First-principles data

MACE-MPA-0 (machine-learned potential) predicts that Al₅Cu₂NiPt₂ (space group Cm) (remark: without LO-TO splitting) has a top optical phonon of 371 cm⁻¹. MACE-MPA-0 (machine-learned potential) gives Cu₂Ni₂Ir (space group Imm2) an energy of formation of 0.09 eV per atom. SOGGA11-X gives YbBr₂ (space group Pnnm) (remark: 4f levels left out) a calculated smallest direct gap of 7.424 eV. DFT (PBEsol) gives FeCoMn (space group Pnma) an elastic Debye temperature of 687.1 K.